## Int2 (Ga(OH)$_2$(H$_2$O)-SbH$_2$ + HBr, Ga–Sb cleavage, GaSb cluster model, aq.), 3 further explicit waters, etchant at 1 mol/L, its parts already together, a path on which the metal first binds the new group; at this point: with the bond whole and a new group other than water on the metal
ωB97M-V/SMD//B3LYP-D4 results
Wiberg bond order (WBO) of the gallium–antimony bond to the leaving group: 0.72
partial charge on the central Ga from IAO population analysis: 0.92 e
IAO atomic charge on the departing Sb atom: 0.69 e
Wiberg bond index (WBI) for the new Ga-Br bond: 0.88

## gaseous Pt(CO)2(NCMe), name: (acetonitrile)dicarbonylplatinum
PBE0-D3(BJ)//ωB97X-D3(BJ) results
remark: not checked against measurements; the ion may have a lower form
adiabatic electron affinity (anion is a weakly bound complex of fragments): 1.00 eV

## RuO$_2$ in P4$_2$/mnm, no. 136, rutile-type lattice, shear plane (110), shear direction [001], with relaxation of all other stresses
r2SCAN results
remark: this method missed its lab check; run without spin, though a magnetic state lies lower at the highest stress; in r2SCAN an instability sets in before the peak
ratio of ideal shear strength to shear modulus: 0.243

## reaction Mo(N(CH3)2)* + H* → Mo* + HN(CH3)2* on Mo/Si-terminated tetragonal MoSi2(110)
rev-vdW-DF2 results
remark: this method puts whole depositions too far uphill
ΔE of reaction with adsorbates at infinite separation: 0.28 eV

## SiO$_2$-capped Si$_{0.5}$Ge$_{0.5}$(001) pseudomorphically strained to silicon, Si atom (bonded to 1 O at 1.68 Å, 1 Ge at 2.41 Å and 2 Si at 2.41 to 2.58 Å; 1.4 Å from the defect's centre; 0.4 Å into the Si0.5Ge0.5 from the interface) at an O vacancy (charge 0; 0.7 Å into the amorphous SiO2 from the interface) in a stack
r²SCAN ΔSCF on HSE06 geometries results
remark: atoms' shifts narrowly missed their lab check; one small model of the interface; the alloy is an ordered stand-in; the frozen core made Si's shifts 12% too large in test molecules
Si 2p core-level shift (CLS) from the mean binding energy inside the Si$_{0.5}$Ge$_{0.5}$ in the absence of the defect: 1.57 eV

## elementary step cyclo[CCCH$_2$CH$_2$CCH(O)CH$_2$CH$_2$]* → cyclo[CCCH$_2$CH$_2$CH(O)CCH$_2$CH]* + H* on the Ir(100) surface
rev-vdW-DF2 results
remark: this method missed its lab check
forward barrier E$_a$,fwd, referenced to the adsorbed reactant: 0.68 eV

## In$_2$O$_3$(111) (bixbyite, Ia-3, clean surface), etch step CH2F2(g) → CH2F (on 1 O) + F (on 2 In) (CH2F2 breaking its C-F bond), lateral cell size: 1.78 nm²
r²SCAN+rVV10 results
barrier ZPE correction (referenced to the adsorbed initial state): -0.08 eV
zero-point vibrational energy (ZPVE) contribution to the transition state energy relative to isolated reactants: -0.05 eV
ZPE correction to the reactant adsorption energy: 0.03 eV
zero-point term in the energy of reaction, referenced to the separated reactants: 0.03 eV

## a-HfF$_4$, reaction Hf(C2H5)3* + F* + Zn(C2H5)2(g) → Hf(C2H5)4* + ZnF(C2H5)(g) at a top Hf atom (originally bonded to 6 F), in-plane supercell area: 1.39 nm2
rev-vdW-DF2//r²SCAN+rVV10 results
remark: not checked against measurements; one site of one small amorphous model
energy of reaction for ligand uptake: 2.09 eV